Calculated properties

Within PBEsol, the (110) Al₃AgCo₂ surface in #123 (d_slab = 6.0 Å) is found to have a DOS within ~0.2 eV of EF of 0.783 states/eV per atom.

Within r2SCAN, neutral B in an interstitial position in SnPt₅ in #12 (36-atom simulation cell) is found to have a maximum host-atom displacement Δr_max of 0.105 Å.

Within HSE06, Ti3NbGe8 in C222 is found to have a DOS within ~0.4 eV of EF of 0.247 states/eV per atom.

Within PBEsol, an Ir dopant on an Ag site in tetragonal InAgS₂ (1/8 substitution) (remark: doubtful: the moment doesn't fit the electron count, so bands are partly filled on this k-mesh) is found to have a M_tot per cell of 1.111 μ_B and a largest atomic spin magnetic moment of 0.466 μ_B.